Simulation summary

We ran r2SCAN+rVV10 on C2H12FeN10O6 (P-1) (remark: may be too low, without LO-TO splitting) and found that its maximum phonon frequency is 3344 cm⁻¹. When rhombohedral ThNF (#166) is calculated with r²SCAN, the maximum phonon frequency is 632 cm⁻¹, the frequency of the uppermost LO branch as q → 0 is 629 cm⁻¹, the arithmetic mean of the phonon frequencies is 282 cm⁻¹, the Debye temperature from the mean phonon frequency is 540 K, the largest phonon band gap is 0 cm⁻¹ and the ZPVE is 52.4 meV atom⁻¹.